Within BEEF-vdW, an Y atom occupying a Lu lattice site (YLu) in LuPdSn in #157 (substitution level 1/9) is found to have a DOS within ~0.4 eV of EF of 0.427 states/eV per atom. YSi₃ in #139 was studied in DFT-LDA, where its DOS within ~0.4 eV of EF equals 0.375 states/eV per atom. W₅Mo₅Ge₆ in #1 was studied in GGA-PBEsol, where its DOS within ~0.4 eV of EF equals 0.641 states/eV per atom. Within GGA-PBEsol, a neutral Nb antisite on the Ta site (NbTa) (next to 6 P) in Ta₃Nb₃As₂P₄ in #44 (48 atoms per supercell) is found to have a DOS within ~0.4 eV of EF of 0.213 states/eV per atom. TiPd₄Al₃ in #166 was studied in HSE, where its DOS within ~0.4 eV of EF equals 0.367 states/eV per atom. Within r²SCAN, a K atom occupying a La lattice site (KLa) (3-fold site) in La₇Pt₂Te₂ in #44 (substitution level 1/21) is found to have a DOS within ~0.4 eV of EF of 0.980 states/eV per atom. Within MS-PBEl, an As atom occupying a Ge lattice site (AsGe) in YFe₂Ge₂ in #139 (As doping level: 25%) is found to have a DOS within ~0.4 eV of EF of 0.602 states/eV per atom, a spin polarization near EF of -31.57 %, a total magnetization of the cell of 1.862 μB and a highest spin magnetic moment among all atomic sites of 0.498 μB. Within HSEsol, a neutral Co vacancy (VCo) (site 1 of 2) in IrCo₆Ni in #187 (24 atoms per supercell) (remark: doubtful: the run may have ended in a false, metastable or unconverged electronic or spin state) is found to have a DOS within ~0.4 eV of EF of 0.335 states/eV per atom, a spin polarization near EF of -34.50 %, a total magnetization of the cell of 38.94 μB and a highest spin magnetic moment among all atomic sites of 2.190 μB. An Au atom occupying a Pt lattice site (AuPt) in SrMg₂PtSi in #107 (substitution level 1/5) was studied in HSE03, where its DOS within ~0.4 eV of EF equals 0.338 states/eV per atom. Ba₂Au₄Sn₃Sb in #21 was studied in r²SCAN, where its DOS within ~0.4 eV of EF equals 0.439 states/eV per atom. Within rev-vdW-DF2, a Cl atom occupying an O lattice site (ClO) (next to 2 Bi and 2 In) in In₂BiO₅ in #15 (substitution level 1/20) (remark: doubtful: the average over energy may be far from the value at the Fermi level itself, and can even change the other way) is found to have a DOS within ~0.4 eV of EF of 0.209 states/eV per atom. Within GGA-PBEsol, a Zn atom occupying a Fe lattice site (Zn_Fe) in V₃Fe in #223 (substitution level 1/8) is found to have a DOS within ~0.4 eV of EF of 0.873 states/eV per atom. A neutral vanadium vacancy (Vac_V) in Ta₂V₃Co in #166 (24 atoms per supercell) was studied in MS-B86bl, where its DOS within ~0.4 eV of EF equals 1.083 states/eV per atom. Within v2-sregTM, ErAl3C3 in P63/mmc is found to have a DOS within ~0.4 eV of EF of 0.420 states/eV per atom, a spin polarization near EF of -85.97 % and a highest spin magnetic moment among all atomic sites of 2.858 μB. Within GGA-PBEsol, a Ta atom occupying a Hf lattice site (TaHf) (14-fold site) in Hf₄O in #15 (substitution level 1/24) is found to have a DOS within ~0.4 eV of EF of 0.619 states/eV per atom. Within r2SCAN+rVV10, Ru substituting for V in V2GaC in P63/mmc (1 in 16) is found to have a DOS within ~0.4 eV of EF of 0.556 states/eV per atom. An Ag atom occupying a Pt lattice site (AgPt) in Pt₂Cu₅Ge in #55 (substitution level 1/8) was studied in r²SCAN, where its DOS within ~0.4 eV of EF equals 0.318 states/eV per atom. Ta₃B₄ in #71 was studied in WC, where its DOS within ~0.4 eV of EF equals 0.272 states/eV per atom. Within HSE, a Ba atom occupying a Sr lattice site (BaSr) in SrLaPd₂As₂ in #164 (substitution level 1/4) is found to have a DOS within ~0.4 eV of EF of 0.228 states/eV per atom. Within vdW-DF2, W4MoC5 in P-6m2 is found to have a DOS within ~0.4 eV of EF of 0.177 states/eV per atom. Within DFT-LDA, a Fe atom occupying a Co lattice site (FeCo) (site 2 of 2) in Co₂Pt₄AuCu in #99 (Fe doping level: 25%) is found to have a DOS within ~0.4 eV of EF of 0.990 states/eV per atom, a spin polarization near EF of -26.38 %, a total magnetization of the cell of 10.29 μB and a highest spin magnetic moment among all atomic sites of 2.848 μB. Within r²SCAN, a Pd atom occupying an Ag lattice site (PdAg) in SrAg₃Al₂ in #191 (substitution level 1/18) is found to have a DOS within ~0.4 eV of EF of 0.428 states/eV per atom. Ca₆Sc₂Cu₅Au₃ in #107 was studied in r²SCAN, where its DOS within ~0.4 eV of EF equals 0.650 states/eV per atom and its energy relative to the composition-weighted average of Ca₃ScAu₄ and Ca₃ScCu₄ in their P4/mmm forms equals -0.461 meV/atom. A neutral Fe vacancy (VFe) in Zr₂FeSi₂ in #12 (30 atoms per supercell) was studied in r2SCAN+rVV10, where its DOS within ~0.4 eV of EF equals 0.568 states/eV per atom. Within HSE06+D3(BJ), a Te atom occupying a Se lattice site (TeSe) (site 1 of 5) in Ta₂W₃S₅Se₅ in #8 (substitution level 1/15) is found to have a DOS within ~0.4 eV of EF of 0.148 states/eV per atom. Within DFT-LDA, Cu₃Al in #59 is found to have a DOS within ~0.4 eV of EF of 0.300 states/eV per atom. Pd₁₂Zn₃Bi in #123 was studied in GGA-PBEsol, where its DOS within ~0.4 eV of EF equals 0.776 states/eV per atom. Within TM, Ti₂AlC MAX phase is found to have a DOS within ~0.4 eV of EF of 0.387 states/eV per atom. Y₂Co₅Ni₅ in #47 was studied in HSE (remark: doubtful: the cells may be in different spin or electronic states, so their differences needn't come from the stated change), where its DOS within ~0.4 eV of EF equals 0.330 states/eV per atom, its spin polarization near EF equals -28.72 % and its highest spin magnetic moment among all atomic sites equals 2.069 μB. Within DFT-LDA, a Hf atom occupying a Ti lattice site (HfTi) in TiMoSi in #157 (substitution level 1/9) is found to have a DOS within ~0.4 eV of EF of 0.841 states/eV per atom. A Ca atom occupying a La lattice site (CaLa) in MgLaIr₂Ge₂ in #164 (substitution level 1/6) was studied in GGA-PBEsol, where its DOS within ~0.4 eV of EF equals 0.478 states/eV per atom. Within r2SCAN+rVV10, a Nb atom occupying a W lattice site (Nb_W) (site 1 of 2) in W₂MoVTe₈ in #25 (substitution level 1/4) is found to have a DOS within ~0.4 eV of EF of 0.305 states/eV per atom, a spin polarization near EF of -24.00 %, a total magnetization of the cell of 2.945 μB and a highest spin magnetic moment among all atomic sites of 1.414 μB.